Simulation summary

With DFT (PBE), we obtain for HfNbCN (11-20) in P3m1 (4.6 Å film) (remark: doubtful: it includes the strain energy of another functional's geometry) a surface formation energy of 3.08 J/m².

Calculations on rock-salt CsBr (001) in Fm-3m (3.6 Å film) with DFT-LDA yield a surface formation energy of 0.17 J/m².

With r²SCAN+SOC, we obtain for LaBC (100) in I4mm (8.0 Å film) (remark: doubtful: it includes the strain energy of another functional's geometry) a surface formation energy of 0.84 J/m².

With r2SCAN meta-GGA, we obtain for Ge$_{3}$C (11-20) in P-6m2 (7.3 Å film) (remark: doubtful: it includes the strain energy of another functional's geometry) a surface formation energy of 0.13 J/m².

Calculations on AuAsTe$_{2}$ (11-20) in P3m1 (4.7 Å film) with DFT (PBE) (remark: doubtful: it includes the strain energy of another functional's geometry) yield a surface formation energy of 0.09 J/m².

With MACE-MPA-0+D3(BJ) (machine-learned potential), we obtain for the (010) surface of NbVO5 in Cm (7.4 Å film) a surface formation energy of 0.62 J/m².

With PET-MAD-S 1.6 (machine-learned potential), we obtain for the (110) surface of InAlN2 in I-42d (6.6 Å film) a surface formation energy of 1.92 J/m².

Calculations on CoNiAl$_{2}$ (110) in P4/mmm (7.9 Å film) with MEAM (force field) yield a surface formation energy of 1.50 J/m².